Calculated properties

formula, symmetry, system, theory, result, experiment
rhombohedral Al2LuLaO6, R32, -, SevenNet-l3i5 (machine-learned potential), frequency of the lowest Γ-point optical mode (negative values denote imaginary frequencies) -121.6 cm-1, -
trigonal MgGeN2, P3m1, -, DFT-PBE, frequency of the lowest Γ-point optical mode (negative values denote imaginary frequencies) 157.9 cm-1, -
tetragonal NbTaMgO6, P42nm, (001)-plane biaxial strain: +2.25%, DFT-PBEsol, frequency of the lowest Γ-point optical mode (negative values denote imaginary frequencies) -49.73 cm-1; mean electronic dielectric constant ε∞ 5.515; long-wavelength refractive index n∞ averaged over polarisation directions 2.348; optical anisotropy Δn (ne − no) 0.095, -
trigonal ZrHfGeO6, P3m1, -, MACE-MPA-0 (machine-learned potential), frequency of the lowest Γ-point optical mode (negative values denote imaginary frequencies) -108.7 cm-1, -
Pb2HfNbO6, P4/mmm, -, MACE-MPA-0 (machine-learned potential), frequency of the lowest Γ-point optical mode (negative values denote imaginary frequencies) -66.85 cm-1, -
Sb2Te3, -, "sheet, +2% in-plane biaxial strain", DFT-r2SCAN, frequency of the lowest Γ-point optical mode (negative values denote imaginary frequencies) 44.06 cm-1, -
trigonal PdCo2, P-3m1, (0001)-plane biaxial strain: -2%, MACE-MPA-0 (machine-learned potential), frequency of the lowest Γ-point optical mode (negative values denote imaginary frequencies) 101.5 cm-1, -
CdHgS2, P3m1, -3.6% biaxial strain in the (10-10) plane, PET-OMAD-S (machine-learned potential), frequency of the lowest Γ-point optical mode (negative values denote imaginary frequencies) 25.87 cm-1, -
tetragonal SnF2, P41212, uniaxially strained by +0.8% along [100], DFT-PBE, frequency of the lowest Γ-point optical mode (negative values denote imaginary frequencies) 31.43 cm-1, -
WS2, -, "sheet, +3% in-plane biaxial strain", DFT-PBEsol, frequency of the lowest Γ-point optical mode (negative values denote imaginary frequencies) 286.4 cm-1, -
omeiite (OsAs2), -, -, DFT-PBE, frequency of the lowest Γ-point optical mode (negative values denote imaginary frequencies) 127.7 cm-1, -
3C-SiC, F-43m, -1% biaxial strain in the (111) plane, DFT-PBEsol, frequency of the lowest Γ-point optical mode (negative values denote imaginary frequencies) 794.1 cm-1; mean electronic dielectric constant ε∞ 7.026; long-wavelength refractive index n∞ averaged over polarisation directions 2.651; optical anisotropy Δn (ne − no) 0.017, "unstrained SiC (3C, F-43m): electronic permittivity 6.52; unstrained SiC (cubic, F-43m): refractive index 2.65 (at 589 nm); unstrained SiC (α (4H or 6H)): size of the birefringence 0.043 (single crystal, at 589 nm)"
TaV5N6, P-6m2, -, PET-OMat-S (machine-learned potential), frequency of the lowest Γ-point optical mode (negative values denote imaginary frequencies) 94.84 cm-1, -
tetragonal VInO4, I41/a, -, DFT-PBEsol, frequency of the lowest Γ-point optical mode (negative values denote imaginary frequencies) 128.2 cm-1; mean electronic dielectric constant ε∞ 5.956; long-wavelength refractive index n∞ averaged over polarisation directions 2.441, -
tetragonal LiAsZr2O6, P4/mmm, -, DFT-PBE, frequency of the lowest Γ-point optical mode (negative values denote imaginary frequencies) -291.2 cm-1, -
orthorhombic ordered GaP0.5As0.5, Pmn21, -, DFT-PBEsol, frequency of the lowest Γ-point optical mode (negative values denote imaginary frequencies) 58.38 cm-1, -
orthorhombic ordered Cs0.5Na0.5Cl, Cmcm, -, DFT-PBEsol, frequency of the lowest Γ-point optical mode (negative values denote imaginary frequencies) 33.69 cm-1; mean electronic dielectric constant ε∞ 2.648; long-wavelength refractive index n∞ averaged over polarisation directions 1.627, -
hexagonal BaSi2, P6/mmm, at 1.5 GPa, RPBE, frequency of the lowest Γ-point optical mode (negative values denote imaginary frequencies) -47.59 cm-1, -
tetragonal Ta5Hf2C7, I4/mmm, -, SevenNet-0 (machine-learned potential), frequency of the lowest Γ-point optical mode (negative values denote imaginary frequencies) 49.07 cm-1, -
orthorhombic ordered Ga0.5Al0.5P0.75As0.25, Amm2, uniaxially strained by -1.2% along [010], DFT-PBE, frequency of the lowest Γ-point optical mode (negative values denote imaginary frequencies) 77.92 cm-1; mean electronic dielectric constant ε∞ 9.834; long-wavelength refractive index n∞ averaged over polarisation directions 3.136, -
rhombohedral LiNO3, R-3c, -, DFT-PBEsol, frequency of the lowest Γ-point optical mode (negative values denote imaginary frequencies) 132.5 cm-1; mean electronic dielectric constant ε∞ 2.714; long-wavelength refractive index n∞ averaged over polarisation directions 1.647; optical anisotropy Δn (ne − no) -0.283, "refractive index 1.435 (at 589 nm, along c)"
cubic C, Fd-3m, "+3.6% biaxial strain parallel to (001), zero out-of-plane strain", vdW-DF-cx, frequency of the lowest Γ-point optical mode (negative values denote imaginary frequencies) 1198 cm-1, -
Zr4VC5, R-3m, -, PET-MAD-S 1.6 (machine-learned potential), frequency of the lowest Γ-point optical mode (negative values denote imaginary frequencies) 108.8 cm-1, -
trigonal HgTe, P3221, (0001)-plane biaxial strain: +2.25%, DFT-PBEsol, frequency of the lowest Γ-point optical mode (negative values denote imaginary frequencies) 20.69 cm-1, -